DFT results

[HISS] quartz (silica) (P3_221), oxygen vacancy adjacent to arsenic incorporated on the silicon sublattice, total magnetic moment 0 μB for q = +1 and 1 μB for q = 0, metastable configuration at q = 0 (remark: one vibration describes it poorly; such values missed their lab check): SHR in charge state +1, from the geometry of charge state 0 = 86, effective mode energy in charge state +1, one-dimensional +1/0 configuration coordinate = 34 meV, effective mode energy in charge state 0, one-dimensional +1/0 configuration coordinate = 18 meV, full width at half maximum of the emission band at 0 K for hole capture at charge 0 = 0.54 eV
[DD-r²SCAN] silicon-I, hydrogen interstitial adjacent to gold at a substitutional site, μ_tot(q = 0) = 2 μB, μ_tot(q = -1) = 1 μB (remark: the spin is unsure; one vibration describes it poorly; such values missed their lab check): SHR in charge state 0, from the geometry of charge state -1 = 7.7, effective mode energy in charge state 0, one-dimensional 0/-1 configuration coordinate = 23 meV, SHR in charge state -1, from the geometry of charge state 0 = 10, effective mode energy in charge state -1, one-dimensional 0/-1 configuration coordinate = 16 meV, luminescence band width at 0 K for capture of an electron by the defect with charge 0 = 0.06 eV, full width at half maximum of the emission band at 0 K for hole capture at charge -1 = 0.06 eV
[HISS] wurtzite gallium nitride (P6_3mc), fluorine incorporated on the nitrogen sublattice, μ_tot(q = +2) = 0 μB, μ_tot(q = +1) = 1 μB (remark: one charge is never the lowest (negative U); one vibration describes it poorly; such values missed their lab check): SHR in charge state +2, from the geometry of charge state +1 = 41, effective mode energy in charge state +2, one-dimensional +2/+1 configuration coordinate = 31 meV, effective mode energy in charge state +1, one-dimensional +2/+1 configuration coordinate = 31 meV, full width at half maximum of the emission band at 0 K for hole capture at charge +1 = 0.51 eV
[DD-r²SCAN] 4H-SiC (P63mc), interstitial B, net spin 0 μB at charge +3 and 1 μB at charge +2, in a metastable form at charge +2 (remark: one vibration describes it poorly; such values missed their lab check): SHR in charge state +3, from the geometry of charge state +2 = 16, effective mode energy in charge state +3, one-dimensional +3/+2 configuration coordinate = 58 meV, effective mode energy in charge state +2, one-dimensional +3/+2 configuration coordinate = 53 meV, full width at half maximum of the emission band at 0 K for hole capture at charge +2 = 0.40 eV
[HISS] beta-silicon nitride, cadmium incorporated on the silicon sublattice, μ_tot(q = +1) = 1 μB, μ_tot(q = 0) = 2 μB (remark: the spin is unsure; a lower electronic state was found; one vibration describes it poorly; such values missed their lab check): SHR in charge state +1, from the geometry of charge state 0 = 8.7, effective mode energy in charge state +1, one-dimensional +1/0 configuration coordinate = 88 meV, SHR in charge state 0, from the geometry of charge state +1 = 110, effective mode energy in charge state 0, one-dimensional +1/0 configuration coordinate = 38 meV, luminescence band width at 0 K for capture of an electron by the defect with charge +1 = 0.83 eV
[hybrid DFT (HSE06)] m-hafnium oxide, silicon incorporated on the hafnium sublattice, total magnetic moment 0 μB for q = 0 and 1 μB for q = -1, metastable configuration at q = 0 (remark: one vibration describes it poorly; such values missed their lab check): SHR in charge state 0, from the geometry of charge state -1 = 48, effective mode energy in charge state 0, one-dimensional 0/-1 configuration coordinate = 41 meV, effective mode energy in charge state -1, one-dimensional 0/-1 configuration coordinate = 30 meV
[DD-r²SCAN] alpha-alumina, gold interstitial, total magnetic moment 0 μB for q = +3 and 1 μB for q = +2, metastable configuration at q = +2 (remark: the same atoms are lower as another defect; one vibration describes it poorly; such values missed their lab check): SHR in charge state +3, from the geometry of charge state +2 = 29, effective mode energy in charge state +3, one-dimensional +3/+2 configuration coordinate = 35 meV, SHR in charge state +2, from the geometry of charge state +3 = 64, effective mode energy in charge state +2, one-dimensional +3/+2 configuration coordinate = 39 meV, luminescence band width at 0 K for capture of an electron by the defect with charge +3 = 0.78 eV, full width at half maximum of the emission band at 0 K for hole capture at charge +2 = 0.54 eV
[DD-r²SCAN] InGaZnO4 (IGZO) (P2/m), oxygen vacancy adjacent to nitrogen incorporated on the oxygen sublattice, ordered cations, O-site coordination 2 Ga + 2 Zn (2.03 Å mean) and 3 In + 1 Zn (2.12 Å mean), magnetic moment 0 μB at charge +3 and 1 μB at charge +2 (remark: one charge is never the lowest (negative U); a lower electronic state was found; the pair isn't bound at some charges; one vibration describes it poorly; from an extrapolated curve; such values missed their lab check): SHR in charge state +2, from the geometry of charge state +3 = 150
[DD-r²SCAN] HfSiO4 (I41/amd), interstitial H, net spin 0 μB at charge +1 and 1 μB at charge 0 (remark: one charge is never the lowest (negative U); one vibration describes it poorly; such values missed their lab check): SHR in charge state +1, from the geometry of charge state 0 = 48, effective mode energy in charge state +1, one-dimensional +1/0 configuration coordinate = 100 meV, SHR in charge state 0, from the geometry of charge state +1 = 28, effective mode energy in charge state 0, one-dimensional +1/0 configuration coordinate = 44 meV, full width at half maximum of the emission band at 0 K for hole capture at charge 0 = 0.71 eV
[DD-r²SCAN] wurtzite ZnO (P63mc), Rh on Zn's site, net spin 2 μB at charge +1 and 3 μB at charge 0 (remark: a lower electronic state was found; one vibration describes it poorly; such values missed their lab check): SHR in charge state +1, from the geometry of charge state 0 = 31, effective mode energy in charge state +1, one-dimensional +1/0 configuration coordinate = 38 meV, SHR in charge state 0, from the geometry of charge state +1 = 54, effective mode energy in charge state 0, one-dimensional +1/0 configuration coordinate = 40 meV
[DD-r²SCAN] zinc-blende GaAs (F-43m), Si on Ga's site next to a vacancy of As, net spin 0 μB at charge +2 and 1 μB at charge +1, in a metastable form at charge +2 (remark: one charge is never the lowest (negative U); the pair isn't bound at some charges; one vibration describes it poorly; such values missed their lab check): SHR in charge state +2, from the geometry of charge state +1 = 82, effective mode energy in charge state +2, one-dimensional +2/+1 configuration coordinate = 11 meV, SHR in charge state +1, from the geometry of charge state +2 = 32, effective mode energy in charge state +1, one-dimensional +2/+1 configuration coordinate = 11 meV, luminescence band width at 0 K for capture of an electron by the defect with charge +2 = 0.09 eV
[HISS] rock salt magnesium oxide, sulfur incorporated on the oxygen sublattice, μ_tot(q = +2) = 0 μB, μ_tot(q = +1) = 1 μB (remark: a lower electronic state was found; one vibration describes it poorly; such values missed their lab check): SHR in charge state +2, from the geometry of charge state +1 = 28, effective mode energy in charge state +2, one-dimensional +2/+1 configuration coordinate = 78 meV, SHR in charge state +1, from the geometry of charge state +2 = 99, effective mode energy in charge state +1, one-dimensional +2/+1 configuration coordinate = 36 meV, luminescence band width at 0 K for capture of an electron by the defect with charge +2 = 0.89 eV
[hybrid DFT (HSE06)] monoclinic zirconia, zirconium vacancy, total magnetic moment 0 μB for q = -2 and 1 μB for q = -3, metastable configuration at q = -3 (remark: one charge is never the lowest (negative U); one vibration describes it poorly; from an extrapolated curve; such values missed their lab check): SHR in charge state -2, from the geometry of charge state -3 = 42, SHR in charge state -3, from the geometry of charge state -2 = 110
[DD-r²SCAN] beta-Ga2O3 (C2/m), C on O's site, on the O site with 3 Ga neighbours at a mean 1.87 Å, net spin 0 μB at charge 0 and 1 μB at charge -1 (remark: one vibration describes it poorly; from an extrapolated curve; such values missed their lab check): SHR in charge state -1, from the geometry of charge state 0 = 86
[DFT (r2SCAN)] bixbyite indium oxide (Ia-3), sulfur incorporated on the oxygen sublattice, total magnetic moment 0 μB for q = +4 and 1 μB for q = +3, metastable configuration at q = +4 (remark: the same atoms are lower as another defect; one charge is never the lowest (negative U); one vibration describes it poorly; one charge would lose its carrier to a band; from an extrapolated curve; such values missed their lab check): SHR in charge state +4, from the geometry of charge state +3 = 70, SHR in charge state +3, from the geometry of charge state +4 = 120
[DFT (r2SCAN)] cubic gallium phosphide, zinc incorporated on the gallium sublattice adjacent to oxygen incorporated on the phosphorus sublattice, μ_tot(q = -1) = 1 μB, μ_tot(q = -2) = 0 μB (remark: one charge is never the lowest (negative U); the pair isn't bound at some charges; one vibration describes it poorly; such values missed their lab check): SHR in charge state -1, from the geometry of charge state -2 = 67, effective mode energy in charge state -1, one-dimensional -1/-2 configuration coordinate = 16 meV, SHR in charge state -2, from the geometry of charge state -1 = 19, effective mode energy in charge state -2, one-dimensional -1/-2 configuration coordinate = 19 meV, full width at half maximum of the emission band at 0 K for hole capture at charge -2 = 0.18 eV